PET-OMAD-S (machine-learned potential) predicts that orthorhombic Ta<sub>2</sub>Nb<sub>2</sub>C<sub>2</sub>TeS (space group #31) ((2+2) SL) has an arithmetic mean of the Voigt and Reuss shear moduli of 114.0 GPa, an E<sub>Hill</sub> of 289.8 GPa, a Hill-averaged Poisson ratio of 0.271, a longitudinal sound speed in the polycrystalline material of 5.901 km s⁻¹, a polycrystalline transverse sound velocity of 3.309 km s⁻¹ and a Debye temperature (elastic) of 448.9 K. PET-OMat-S (machine-learned potential) gives trigonal NbMoCr<sub>2</sub>Al<sub>2</sub>C<sub>2</sub> (space group #156) ((1+1) SL) an arithmetic mean of the Voigt and Reuss shear moduli of 105.8 GPa, an E<sub>Hill</sub> of 261.9 GPa, a highest Gamma-point phonon wavenumber of the calculated cell of 634.1 cm^-1, a Hill-averaged Poisson ratio of 0.238, a longitudinal sound speed in the polycrystalline material of 7.131 km s⁻¹ and a polycrystalline transverse sound velocity of 4.180 km s⁻¹.